First-principles data

Task: estimate the PET-MAD-S 1.6 (machine-learned potential) result for a (101̄0)-oriented surface of CHf₄N₃ (space group P3̄m1) (13.6 Å film).
Answer: E_surf 2.6 J/m²

Q: What does v2-sregTM give for CLa₅Se₄ (space group I4)?
A: The density of states within about 0.4 eV of the Fermi energy is 0.470 states/eV per atom.

Q: What does PBEsol give for ordered Ba₀.₅Sr₀.₅Rh₃Zn₂ (space group P6/mmm)?
A: The formation energy from the elements is -0.3 eV atom⁻¹.

Q: What does MACE-MPA-0 (machine-learned potential) give for Hf_Y in tetragonal double perovskite Ba₂O₆TaY (1 in 4)?
A: The substitution energy is -0.3 eV.

Task: estimate the PBEsol result for Co₄Ni₃Pt (space group R3m).
Answer: formation energy from the elements 0.1 eV atom⁻¹

Task: estimate the r²SCAN+rVV10 result for a (0 0 1)-oriented surface of Al₂CoNi₂ (space group I4/mmm) (21.5 Å film).
Answer: density of states within about 0.2 eV of the Fermi energy 0.555 states/eV per atom

Task: estimate the HSE06 result for Pd_Mg in chalcopyrite As₂MgSi (1 in 16) (remark: doubtful: it includes the strain energy of another functional's geometry).
Answer: substitution energy 1.4 eV

Task: estimate the r2SCAN result for a (1 0 1)-oriented surface of AuMoV₂ (space group P4/nmm) (9.0 Å film).
Answer: density of states within about 0.2 eV of the Fermi energy 0.985 states/eV per atom

Task: estimate the HSE12s result for Ga_Si (6-fold site) in C₂MoSiTi₂ (space group P3m1) (1 in 8).
Answer: density of states within about 0.4 eV of the Fermi energy 0.302 states/eV per atom

Q: What does SOGGA11 give for Pb_Sn in CuPd₂Sn (space group P4/mmm) (1 in 8) (remark: doubtful: it includes the strain energy of another functional's geometry)?
A: The substitution energy is 0.9 eV.

Task: estimate the HSE12s result for Hf substituting for Ta in Ta2Si (space group I4/mcm) (1 in 16).
Answer: density of states within about 0.4 eV of the Fermi energy 0.436 states/eV per atom

Task: estimate the r²SCAN+SOC result for BaBiHgNa (space group F4̄3m) (remark: doubtful: it includes the strain energy of another functional's geometry).
Answer: formation energy from the elements -0.7 eV atom⁻¹